At the PET-OMat-S (machine-learned potential) level, orthorhombic perovskite SrHfO₃ (Pnma) (+3.6% biaxial strain in the (001) plane, other dimensions held) shows an energy difference ΔE with respect to the unstrained lattice of 37.24 meV/atom and an average of the two in-plane principal stresses (tension taken as positive) of 11.04 GPa.
According to GFN1-xTB (tight binding), Al₄P₃As (Amm2) (+2.4% uniaxial strain along [010], other dimensions held) has an energy difference ΔE with respect to the unstrained lattice of 4.485 meV/atom and a tension-positive uniaxial stress of 2.656 GPa.
At the EAM (force field) level, Ag₃Au₅ (I4/mmm) (+2% biaxial strain in the (110) plane) shows an energy difference ΔE with respect to the unstrained lattice of 3.214 meV/atom and an average of the two in-plane principal stresses (tension taken as positive) of 1.422 GPa.
At the DFT-PBEsol level, δ-MoN (P6₃mc) (-2% biaxial strain in the (0001) plane) (remark: doubtful) shows an energy difference ΔE with respect to the unstrained lattice of 16.75 meV/atom.